Simulation summary

* wurtzite ZnO, In(Zn)–Vac(Zn) center, charge 0, spin 1/2, about C1 symmetry, nucleus: Zn with 4 O at 1.93 to 2.00 Å, 2.0 Å from the atom with the most spin: DD-PBE0 on HSE06 geometries (remark: the isotropic part lacks core polarization) ⁶⁷Zn isotropic hyperfine interaction A_iso -18.7 MHz, axial hyperfine parameter b(⁶⁷Zn) (where A∥ = a + 2b) -1.78 MHz